[r²SCAN on r²SCAN+rVV10 geometries] Al₃O₃N glass, one H2 molecule (remark: not checked against measurements; a learned potential made the glass; for the intact gas, which may also react with the glass): solution energy at the lowest site (from the free gas, negative if bound, median over 5 cells) = 0.47 eV
[r²SCAN+rVV10] Cu_3 supported on single-layer h-BN, energetically best mounded or standing shape: shortest Cu-Cu distance within the cluster = 2.26 Å, shortest distance to a surface N atom = 2.00 Å, net Bader charge on the cluster = 0.00 e, net Hirshfeld spin moment on the cluster = 0.9 μB, adhesion energy against the free cluster frozen in this shape (positive if bound) = 1.27 eV